{"compound": "rhombohedral Zr3V2C5", "space_group": "No. 166", "method": "mBEEF", "density of states within about 0.4 eV of the Fermi energy [states/eV per atom]": 0.347}
{"compound": "hexagonal Zr5Pb3Te", "space_group": "No. 193", "method": "DFT-r2SCAN", "unit-cell parameter a [angstrom]": 8.847, "unit-cell parameter c [angstrom]": 6.182}
{"compound": "tetragonal Ta4CoAl", "space_group": "No. 124", "system": "(110) face, film thickness 8.8 Å", "method": "HISS", "density of states within about 0.2 eV of the Fermi energy [states/eV per atom]": 0.675}
{"compound": "tetragonal Ti2V2Mn", "space_group": "No. 139", "method": "MACE-MPA-0 (machine-learned potential)", "ΔE_f [eV/atom]": -0.12}
{"compound": "tetragonal Pt12CoNi2", "space_group": "No. 87", "method": "DFT-r2SCAN", "ΔE_f [eV/atom]": -0.07}
{"compound": "Y6RuSb2", "space_group": "P-62m", "system": "neutral Ru interstitial, 27-atom cell", "method": "vdW-DF", "density of states within about 0.4 eV of the Fermi energy [states/eV per atom]": 0.875}
{"compound": "cubic ZrCo4Pd", "space_group": "No. 216", "system": "substitutional manganese on the cobalt site, 1-in-16 replacement", "method": "DFT-r2SCAN", "density of states within about 0.4 eV of the Fermi energy [states/eV per atom]": 0.864, "electron spin polarization in an energy window around E_F [%]": -58.76, "net spin magnetic moment per cell [Bohr magnetons]": 26.52, "maximum site-projected spin moment [Bohr magnetons]": 3.342}
{"compound": "orthorhombic V5Co", "space_group": "No. 65", "system": "(010) face, film thickness 12.2 Å", "method": "DFT (LDA)", "E_vac − E_F [eV]": 4.56}
{"compound": "cubic CrAg7", "space_group": "No. 225", "system": "neutral silver-on-chromium antisite defect, supercell size: 32 atoms", "method": "DFT-r2SCAN", "density of states within about 0.4 eV of the Fermi energy [states/eV per atom]": 0.283, "electron spin polarization in an energy window around E_F [%]": -4.55, "net spin magnetic moment per cell [Bohr magnetons]": 13.52, "maximum site-projected spin moment [Bohr magnetons]": 4.160}
{"compound": "Nb3MoCo8", "space_group": "Cm", "system": "neutral Nb-on-Co antisite (site 6 of 6), 36-atom cell", "method": "DFT-PBEsol", "mean outward displacement of first-shell atoms from the defect site [angstrom]": 0.074, "maximum atomic displacement in the host lattice [angstrom]": 0.128}
{"compound": "MgAcReO6", "space_group": "P312", "method": "DFT-PBEsol", "electron effective mass [m₀]": 1.07}
{"compound": "hexagonal CsNiBr3 (cesium nickel bromide)", "space_group": "No. 194", "system": "(11-20) face, film thickness 7.4 Å", "method": "DFT-r2SCAN", "net spin moment [Bohr magnetons per atom]": 0.40}
{"compound": "NiAs-type SnCu", "space_group": "P63/mmc", "system": "Ti substituting for Sn, 1 in 16", "method": "DFT-r2SCAN", "unit-cell parameter a [angstrom]": 4.128, "unit-cell parameter c [angstrom]": 4.994, "average distance from the dopant site to its 6 nearest neighbors [angstrom]": 2.692, "per-atom volume change ΔV/V_0 [%]": -0.798}
{"compound": "tetragonal Y4Rh3Au", "space_group": "No. 123", "system": "neutral rhodium vacancy (site 1 of 2), 32-atom supercell, referenced to the pure elements", "method": "PET-OMAD-S (machine-learned potential)", "ΔE_f [eV]": 1.66}
{"compound": "monoclinic Sc4Zr", "space_group": "No. 12", "system": "substitutional hafnium on the scandium site, 1-in-24 replacement", "method": "r2SCAN+SOC", "remark": "doubtful: it includes the strain energy of another functional's geometry", "substitution energy E_sub [eV]": 0.05}
{"compound": "trigonal Sc3Ir2Co", "space_group": "No. 164", "system": "(10-10) face, film thickness 11.6 Å", "method": "DFT-HSE06", "remark": "doubtful: it includes the strain energy of another functional's geometry", "E_surf [J/m2]": 2.19}
{"compound": "tetragonal TiMnGa4", "space_group": "No. 123", "method": "vdW-DF-C09", "density of states within about 0.4 eV of the Fermi energy [states/eV per atom]": 0.341}
{"compound": "rhombohedral Sr3ScCrO6", "space_group": "No. 167", "method": "PBEsol+DMFT", "remark": "not the ground state", "largest persistent d-electron local moment in the paramagnet [Bohr magnetons]": 2.882, "maximum equal-time d-shell moment [Bohr magnetons]": 3.038}
{"compound": "FeIrB", "system": "(100) film, about 8 Å thick (on the ordered crystal's own axes), with Co for the outermost Fe", "method": "DFT-PBEsol", "net spin moment [Bohr magnetons per atom]": 0.75}
{"compound": "orthorhombic Rh5Ge2Si", "space_group": "No. 55", "method": "DFT-PBEsol", "mean atomic volume [Å³/atom]": 13.5}
{"compound": "monoclinic Ta7WC4", "space_group": "No. 6", "system": "substitutional vanadium on the tantalum site (site 5 of 7), 1-in-14 replacement", "method": "DFT-PBEsol", "density of states within about 0.4 eV of the Fermi energy [states/eV per atom]": 0.340}
{"compound": "tetragonal Ti2VGe2", "space_group": "No. 127", "method": "SevenNet-0 (machine-learned potential)", "ΔE_f [eV/atom]": -0.59}
{"compound": "orthorhombic Cu2HgSiS4", "space_group": "No. 31", "system": "substitutional tin on the sulfur site (site 1 of 3), 1-in-16 replacement", "method": "DFT-HSE06", "substitution energy E_sub [eV]": 2.68}
{"compound": "hexagonal Mg2Cu3Ga", "space_group": "No. 194", "method": "SevenNet-l3i5 (machine-learned potential)", "ΔE_f [eV/atom]": -0.22}